Computed values

With LDA on r2SCAN+rVV10 geometries, we obtain for an unsupported (001) nanosheet comprising 6 cationic layers of m-ZrO$_{2}$ (P21/c) (2 In_Zr and 1 V_O in a bare 2×1 cell of 54 Å², dopants in the first subsurface cation layer) (remark: not checked against measurements) a solution energy (taking up bixbyite In2O3 and giving off monoclinic ZrO2) of 0.721 eV per In and a change on doping in the vacuum-level step (face near the dopants minus far face) of -1.04 eV.
With PBEsol on r2SCAN+rVV10 geometries, we obtain for a free-standing (0001) film of 7 cation layers cut from wurtzite (P63mc) GaN (2×2 cell, with 3 × (OH⁻ added on the positive face and H⁺ added on the negative face), doped with 1 In for Ga per 35 Å² cell, dopants in the outermost cation layer at the polarization's negative face) (remark: not checked against measurements) a solution energy (taking up wurtzite InN and giving off wurtzite GaN) of 0.485 eV per In.